Simulation summary

AgEuCaSi3 [Fmmm] / DFT (r2SCAN) / energy liberated by reaction with solid Al: 0.10 eV per Al atom / first-step mass gain due to Al uptake: 31.6 %
ZrSi2-type HfSi2 / DFT (r2SCAN) / energy liberated by reaction with solid Al: 0.02 eV per Al atom / first-step mass gain due to Al uptake: 34.5 %
AlAg3 [Pm-3m] / DFT (r2SCAN) (remark: the crystal is unstable) / energy liberated by reaction with solid Al: 0.08 eV per Al atom
TlAgCa [P-6m2] / DFT (r2SCAN) / energy liberated by reaction with solid Al: 0.37 eV per Al atom / first-step mass gain due to Al uptake: 3.1 %
B2 CaCd [Pm-3m] / DFT (r2SCAN) / energy liberated by reaction with solid Al: 0.35 eV per Al atom / first-step mass gain due to Al uptake: 17.7 %
Sc2O [Fd-3m] / DFT (r2SCAN) (remark: the crystal is unstable) / energy liberated by reaction with solid Al: 1.83 eV per Al atom
ZrSi2 [Cmcm] / DFT (r2SCAN) / energy liberated by reaction with solid Al: 0.04 eV per Al atom / first-step mass gain due to Al uptake: 54.9 %
Ti2Si [I4/mcm] / DFT (r2SCAN) / energy liberated by reaction with solid Al: 1.05 eV per Al atom / first-step mass gain due to Al uptake: 3.3 %
Cr2Y2C3 [C2/m] / DFT (r2SCAN) / energy liberated by reaction with solid Al: 0.57 eV per Al atom / first-step mass gain due to Al uptake: 11.3 %
Sc4C2S [R-3m] / DFT (r2SCAN) (remark: the crystal is unstable) / energy liberated by reaction with solid Al: 1.39 eV per Al atom
Mg6LaGe2 [C2/m] / DFT (r2SCAN) (remark: the crystal is unstable) / energy liberated by reaction with solid Al: 0.56 eV per Al atom
Al5Cu2Zr [I4/mmm] / DFT (r2SCAN) (remark: the crystal is unstable) / energy liberated by reaction with solid Al: 0.19 eV per Al atom